Simulation summary

When orthorhombic ZnPdRuY$_2$ (Imm2) is calculated with PET-OMat-S (machine-learned potential) (remark: without LO-TO splitting), the highest zone-center phonon is 220 cm⁻¹.